Calculations on rhombohedral Sc2InAl2N5 [R-3m] with r2SCAN meta-GGA yield an electron effective mass of 0.46 mₑ. Calculations on triclinic Bi3AsO7 [P-1] with DFT-LDA yield an electron effective mass of 0.91 mₑ. Calculations on tetragonal PbTi2SnO6 [P4/mmm] with DFT (PBEsol) (remark: doubtful) yield an electron effective mass of 0.65 mₑ. Calculations on trigonal SnSi5C6 [P3m1] with GFN1-xTB (tight binding) yield an electron effective mass of 0.84 mₑ. With r2SCAN meta-GGA, we obtain for hexagonal Ba2H3NO6 [P-62m] an electron effective mass of 3.39 mₑ. Calculations on orthorhombic WMo3Te8 [Pmm2] (under biaxial strain of +0.8% in the (010) plane) with TASK (remark: doubtful) yield an electron effective mass of 0.85 mₑ. With RPBE, we obtain for Mn2SSe [C222] an electron effective mass of 1.19 mₑ. Calculations on tetragonal Ba8P4OH2 [I4/mmm] with revPBE+D3(BJ) yield an electron effective mass of 0.21 mₑ. Calculations on monoclinic CrF2 [P21/c] (+0.75% uniaxial deformation along [100]) with DFT (PBE) yield an electron effective mass of 2.52 mₑ. Calculations on orthorhombic SiS2 (P = 8 GPa) with DFT-LDA yield an electron effective mass of 0.50 mₑ. With DFT (PBEsol), we obtain for rhombohedral Li8PbO6 [R-3] (+6.75% [1-100]/[0001] shear strain) an electron effective mass of 0.67 mₑ. With optB88-vdW, we obtain for hexagonal PF5 [P63/mmc] an electron effective mass of 0.93 mₑ. Calculations on rhombohedral InAl2B2N5 [R3m] with DFT (PBEsol) yield an electron effective mass of 0.47 mₑ. With PBE+D3(BJ), we obtain for AlB5P6 [P-6m2] an electron effective mass of 0.30 mₑ. Calculations on Cd5ZnS6 [R3] (-3% biaxial strain in the (0001) plane, other dimensions held) with PBE+D3(BJ) yield an electron effective mass of 0.14 mₑ. With DFT (PBEsol), we obtain for orthorhombic Th2CeO6 [Immm] (-0.8% uniaxial deformation along [001]) (remark: doubtful) an electron effective mass of 8.22 mₑ.